Simulation summary

- LaBO3 [Pnma], (010) face, thickness t = 7.6 Å: PBE+D3 (remark: doubtful: it includes the strain energy of another functional's geometry) surface energy 1.64 J/m2
- Ga6PN2As3 [P31m]: PBE heat of formation -0.17 eV per atom